{"formula": "amorphous indium-gallium oxide (1:1 In:Ga)", "case": "O atom (bonded to 2 In and 1 Ga; to 3 In and 1 Ga without the defect; 3.92 Å from the defect) at an O vacancy (charge +2; the missing O was bonded to 4 In; nearest metals In at 2.1 Å, In at 2.2 Å, In at 2.5 Å, In at 2.7 Å and Ga at 3.7 Å)", "xc": "r²SCAN", "remark": "such values missed their lab check; a learned potential made the glass", "¹⁷O C_Q [MHz]": 3.64, "EFG asymmetry parameter η": 0.77}
{"formula": "otherwise H-terminated Si(001)-2×1", "case": "band of the twist of SiH2 bonded to two Si (mixed with the rock of SiH3 bonded to Si; wag of SiH2 bonded to two Si; one mode per cell) at the reacting site after the step Si2H6(g) → Si2H5* + H* (at the two atoms of one dimer (bare Si and bare Si)), 2.4 nm² cell", "xc": "GGA-PBEsol", "remark": "not checked against measurements; the product may have lower forms", "IR band intensity per simulation cell (electric field along the surface normal) [km/mol]": 6.5}
{"formula": "V–Ge pair (neutral atoms, isolated)", "case": "lowest electronic state found, relative to the separate atoms", "xc": "scalar-relativistic PBE0", "remark": "not checked against measurements", "interatomic potential energy U(r) at r = 0.6 Å [eV]": 667.5, "interatomic potential energy U(r) at r = 0.7 Å [eV]": 396.7, "interatomic potential energy U(r) at r = 0.8 Å [eV]": 249.5, "interatomic potential energy U(r) at r = 0.9 Å [eV]": 158.9, "interatomic potential energy U(r) at r = 1 Å [eV]": 100.8, "interatomic potential energy U(r) at r = 1.1 Å [eV]": 63.52}
{"formula": "oxidative addition reaction RhCl(CO) + SiH₄ → RhH(SiH₃)Cl(CO) in the gas phase", "xc": "CCSD(T)//ωB97X-D3(BJ)", "remark": "the same calculation in ωB97M-V missed its lab check on transition metals' reaction enthalpies", "ΔHr(T = 298 K) [kJ mol⁻¹]": -191.2}